Simulation summary

[harmonic transition-state theory on optB88-vdW//rev-vdW-DF2] the reaction SiCl4* → SiCl3* + Cl* on Si-terminated CoSi2(111) precovered with 3.4 (EtCp) per nm², 1.49 nm² cell (remark: the same calculation in rev-vdW-DF2 missed its lab check on clean surfaces' barriers; the layer has a lower arrangement that the search missed; the barrier may be too low, as DFT didn't follow the whole path; may be too fast, as any rise to the separated fragments isn't counted): log10 k_fwd (s⁻¹) at 200 °C = -3.6, log10 k_fwd (s⁻¹) at 300 °C = -0.7, log10 k_fwd (s⁻¹) at 400 °C = 1.3, log10(reaction probability per collision from the gas) at 300 °C, site blocking by the layer ignored = -12.1
[HSE06 on r2SCAN geometries] amorphous multicomponent oxide with In, Ga and Zn cations in a mole ratio of 3:1:1, O atom (of a hydroxyl; neighbours In at 2.12 Å (which has 6 O), In at 2.25 Å (5 O), In at 2.61 Å (6 O); H at 0.978 Å; 0.98 Å from the defect) at an O vacancy holding two H (charge +2; as one H on metal and a hydroxyl; the missing O was bonded to 1 In and 2 Ga; nearest metals Ga at 1.9 Å, Ga at 2.2 Å, In at 2.8 Å, In at 3.4 Å and In at 3.5 Å) (remark: such values missed their lab check; a learned potential made the glass): ¹⁷O C_Q = -5.18 MHz, asymmetry parameter of the nuclear quadrupole interaction = 0.37
[DFT-r2SCAN] amorphous gallium-zinc oxide (5:1 Ga:Zn), Ga atom (neighbours O at 1.83, 1.83, 1.86 and 1.88 Å; nearest metal Ga at 3.14 Å; 4.22 Å from the defect) at an O vacancy (charge +1; the missing O was bonded to 3 Ga; nearest metals Ga at 1.9 Å, Ga at 2.1 Å, Ga at 2.9 Å, Ga at 3.0 Å and Zn at 3.5 Å) (remark: a learned potential made the glass; this form is never the stable one in HSE06): s-channel spin population in the atom's projector augmented-wave sphere = 0.003 electrons, spin-up minus spin-down p occupancy of the atom's PAW sphere = 0.003 electrons, d-projected spin population within the atomic PAW sphere = 0.000 electrons
[BEEF-vdW on rescaled rev-vdW-DF2 geometries] one Ge atom filling a single Ti vacancy 5.1 Å beneath the Si/Ti-terminated (0001) facet of Ti₅Si₃, Ge moves off-site on relaxation (remark: the same calculation in rev-vdW-DF2 missed its lab check on pure metals): ΔE_sub (Ge from Ge(s), Ti to Ti(s)) = 2.51 eV
[LAK on r2SCAN geometries] substitutionally H-doped Zn₂SnO₄ (P₄₁₂₂) (3.12% of O sites, 1.5×10²¹ cm⁻³), neutral dopants in a periodic supercell, site with 3 Zn and 1 Sn neighbours, lattice fixed at the undoped host's r2SCAN values, site symmetry 1, without spin-orbit coupling (remark: not checked against measurements): rms electron–impurity matrix element times supercell volume at momentum transfer 0.81 Å⁻¹, 1.69 eV from the band edge = 170 eV Å³
[DFT-r2SCAN] Ru (P63/mmc), Cu-H pair (Cu on Ru's site and interstitial H), 96-site supercell, 3.28 Å apart, sharing 3 host neighbours, H beside 6 Ru: shortest H-Ru interatomic distance = 1.92 Å
[DD-PBE0 on HSE06 geometries] c-indium oxide, (Hf_In–Fᵢ) defect complex, charge +1, spin 1/2, on the In site with 6 O at a mean 2.19 Å, about C1 symmetry, nucleus: In with 6 O at 2.11 to 2.24 Å, 4.61 Å from the atom with the most spin (remark: a lower, rearranged state exists; the isotropic part lacks core polarization): isotropic hyperfine coupling constant a_iso for ¹¹⁵In = -24.8 MHz, anisotropic ¹¹⁵In hyperfine interaction constant b (A∥ = a + 2b) = 1.36 MHz
[PW6B95-D3(BJ)//ωB97X-D3(BJ)] gas-phase formation of ReHF₅ and SiHCl₂F from ReF₆ and SiH₂Cl₂ via ligand exchange (remark: not checked against measurements; strong spin-orbit coupling is left out): enthalpy change of the reaction at 298 K = -57.0 kJ/mol
[DFT-PBEsol] Mn_n (n = 2) on O-precovered Mo(110) (½ ML O in threefold hollows, 2×1 periodicity), minimum-energy geometry found, adsorbate–surface reaction allowed (remark: the same calculation in r2SCAN+rVV10 missed its lab check; it reacts with the surface, and a lower structure may well be missing): island binding energy per atom with respect to well-separated adatoms (> 0 if bound) = 0.32 eV, per-atom atomisation energy of the adsorbed cluster into gas-phase atoms, leaving the clean slab = 3.29 eV
[DFT-PBEsol] layered hexagonal GaN co-doped with 25 cat% Zn and 8.33 cat% W, held flat, zero external stress, random alloy modelled by one Ga₃₂Zn₁₂W₄N₄₈ SQS (remark: not checked against measurements; a structure has almost no gap, so the k-mesh may be too coarse): ΔE relative to wurtzite = 318.0 meV per formula unit
[HSE06 on r2SCAN geometries] Ga₂O₃ with an amorphous structure, O atom (bonded to 3 Ga; 3.66 Å from the defect) at an O vacancy holding one H (charge +1; as H on metal; the missing O was bonded to 3 Ga; nearest metals Ga at 1.9 Å, Ga at 2.2 Å, Ga at 2.2 Å, Ga at 3.2 Å and Ga at 3.4 Å) (remark: such values missed their lab check; a learned potential made the glass): ¹⁷O C_Q = 6.13 MHz
[TASK] an O vacancy near the interface of SiO2 on Si(001), 1.1 Å into the amorphous SiO2 from interface 1 (remark: one site in one model; a metastable level in HSE06; the same calculation in HSE06 missed its lab check): Fermi energy relative to the Si VBM at which charge states +2 and +1 are equally stable = 0.09 eV
[RPBE//rev-vdW-DF2] reaction SiH3Cl* → SiH2Cl* + H* on Si-terminated MnP-type RhSi(011) (axes b < a < c) precovered with 4.4 PF3 per nm², cell cross-section 1.58 nm^2 (remark: any barrier to entering the layer is left out): transition-state energy referenced to the vapour-phase reactant = 1.03 eV
[harmonic transition-state theory on r2SCAN+rVV10//rev-vdW-DF2] CH₄* dissociation to CH₃* + H* on the RuAl(110) surface exposing both Al and Ru (remark: the same calculation in rev-vdW-DF2 missed its lab check on barriers; the slab's lower magnetic state isn't used): log10 k_fwd (s⁻¹) at 200 °C = 6.6, log10 k_fwd (s⁻¹) at 300 °C = 7.5, log10 k_fwd (s⁻¹) at 400 °C = 8.1, log10 of the reverse rate constant in s⁻¹ at 300 °C, per site at unit coverages = 5.5, log10 of the reactive sticking coefficient at 300 °C = -3.5
[DFT-r2SCAN] N on O's site with added F near the interface of amorphous SiO₂ on amorphous InGaZnO₄ (model 2), d_int = 3.5 Å (in a-InGaZnO₄, from interface #1) (remark: one site in one model; includes a wider rearrangement of the stack; an unsure charge correction; not checked against measurements): E_bind (> 0 if bound) relative to interstitial F 7.0 Å into amorphous InGaZnO₄, EF at VBM (a-InGaZnO₄) = 0.87 eV, F dissociation energy to interstitial F 7.0 Å into a-InGaZnO₄, EF at mid-gap of a-InGaZnO₄ = 0.87 eV
[rev-vdW-DF2] Mo(cyclo[CCHCHCHCH]) adsorbate on the Si-terminated Mo₅Si₃(110) slab: net adsorbate charge (Bader partitioning of the electron density) = -0.28 e, work function shift on adsorption at 1 adsorbate per 1.01 nm² = -0.62 eV, highest harmonic wavenumber of the adsorbate = 3150 1/cm
[DFT-r2SCAN] amorphous InGaZnO4 of low density (5.53 g/cm³), Ga atom (bonded to 4 O; 3.49 Å from the defect) at interstitial H (charge -1; as H on metal; nearest metals Ga at 1.5 Å, Ga at 2.7 Å, Ga at 2.8 Å, Ga at 3.2 Å and Zn at 3.3 Å) (remark: such values missed their lab check; a learned potential made the glass; usually not the lowest form at this charge; includes a lasting rearrangement of the glass): C_Q(⁷¹Ga) = 20.3 MHz, asymmetry parameter of the nuclear quadrupole interaction = 0.66
[DFT-r2SCAN] added oxygen atom in amorphous NbN, single-cell value, strongest binding site, Nb neighbor distances 2.09/2.15/2.25/2.39 Å, w/o ZPE (remark: not checked against measurements; a most stable site has a host atom moved to another place, and a lower one may have been missed; a learned potential made the glass): solution energy Es per dissolved atom at the energetically preferred site, from O₂ gas (spin S = 1) = -4.08 eV
[r2SCAN+rVV10] α-quartz SiO₂(10-10), vicinal silanol density 7.6 nm⁻², gain peak (mostly the symmetric C-H stretch of CH3 bonded to Si) in the infrared difference spectrum (after less before, reacting groups only, field normal to the surface, 20 cm-1 line width) of the step O-H* + SiMe3(NMe2) → O-SiMe3* + HNMe2, supercell cross-section 1.3 nm² (remark: not checked against measurements; the product may have lower forms): height-matched single-line IR intensity gained per simulation cell = 8.1 km/mol
[LAK ΔSCF on r2SCAN geometries] Pt(111)/amorphous HfO₂/Pt(111) stack, Pt atom (bonded to 1 O at 2.00 Å and 9 Pt at 2.61 to 2.99 Å; bonded to the added O; 2.3 Å into the electrode from the electrode's outer plane) at interstitial O (2.9 Å into the electrode from the electrode's outer plane) in a stack (remark: atoms' shifts narrowly missed their lab check; one small model of the interface; the stack has a lower, rebuilt form; includes a wider rearrangement of the stack): Pt 4f BE shift vs. the same atom without the defect = 0.64 eV
[rev-vdW-DF2] adsorbate-free GaN(10-10), ordered monolayer of the sulfonic acid C10H5F17O3S (R-SO3H → RSO3* + H*, R = 1H,1H,2H,2H-perfluorodecyl, H* on a surface anion), 1-molecule cell, 3.04 molecules/nm²: number of gauche defects in the tails = 0 per cell, avg. no. of bonds to substrate = 2 per molecule, average O–Ga bond length (molecule–surface) = 2.00 Å
[harmonic transition-state theory on RPBE//rev-vdW-DF2] the reaction Rh(acac)(cod)* → Rh(CH3C(O)CHC(CH2)O)(cod)* + H* on Rh(111) precovered with 5.1 O per nm², 1.57 nm² cell, acac: acetylacetonate, cod: 1,5-cyclooctadiene (remark: any barrier to entering the layer is left out; may be too fast, as any rise to the separated fragments isn't counted): log10(reaction probability per collision from the gas) at 300 °C, site blocking by the layer ignored = -25.0
[r2SCAN-D4//ωB97X-D3(BJ)] gas-phase protolysis Ni(CH2CHCH2)Cp + (CH3)3CNH2 → Ni((CH3)3CNH)Cp + CH3CHCH2 (remark: the same calculation in ωB97M-V missed its lab check on transition metals' reaction enthalpies): enthalpy change of the reaction at 298 K = 69.2 kJ/mol
[DFT-r2SCAN] amorphous indium-zinc oxide (5:1 In:Zn), O atom (bonded to 4 In; 3.55 Å from the defect) (the lower in shift of 2 such) at interstitial H (charge -1; as H on metal; nearest metals In at 1.8 Å, Zn at 1.9 Å, In at 2.8 Å, Zn at 2.9 Å and In at 2.9 Å) (remark: not checked against measurements; a learned potential made the glass; usually not the lowest form at this charge; without the cell's charged background, about 0.2 eV higher per unit of positive charge; with the core hole its sign may differ): initial-state O 1s core-level shift (CLS) from the mean O binding energy in the defect-free film = -0.09 eV, initial-state contribution to the O 1s binding energy shift, referenced to the same atom with no defect present = 0.01 eV